tetragonal BaO2 by GLLB-SC => electron effective mass 0.56 m0